Computed values

Formula	Case	Functional	Remark	Result
clean GaSb(110) slab	etch step *Ga + *SbH2 + HF(g) → *Ga-F + SbH3(g) (HF turning SbH2 into SbH3; once the site has reacted with 2 HF), 1.58 nm² cell	rev-vdW-DF2//r2SCAN+rVV10	not checked against measurements; a better way to the gas may need less; the reference surface relaxed to a lower form	energy to desorb the gaseous product 0.66 eV
α-cristobalite SiO2(101) with 4.9 NH2 per nm²	etch step (*O)SiF3 + HCl(g) → *OH + SiClF3(g) (HCl breaking the last Si-O back bond; once the site has reacted with 2 HF), 1.63 nm² cell	RPBE//r2SCAN+rVV10	not checked against measurements; a better way to the gas may need less; the surface is metastable, as it has a lower form	E_des of the gaseous product -0.24 eV
OH/NH-terminated β-Si3N4(0001) (6.0 OH/nm², 6.0 NH/nm²)	etch step (*N)2Si(OH)2 + H2O(g) + H2O(g) → (*N)Si(OH)3 + *NH + H2O(g) (H2O breaking the Si-N back bond, with a second H2O as the proton's relay; once the site has reacted with 1 H2O; the site also has a dative bond to *NH2), 1.50 nm² cell	rev-vdW-DF2//r2SCAN+rVV10	not checked against measurements; a better way to the gas may need less; includes the relief of any strain from the step before; the surface is metastable, as it has a lower form	E_des of the gaseous product 0.42 eV
Ge(110), with one H on each top Ge atom	etch step (*Ge)(*GeH)2Ge• + Br2(g) → (*Ge)(*GeH)2GeBr + Br(g) (the dangling bond taking Br from Br2), 1.36 nm² cell	rev-vdW-DF2//r2SCAN+rVV10	not checked against measurements	E_des of the gaseous product 0.92 eV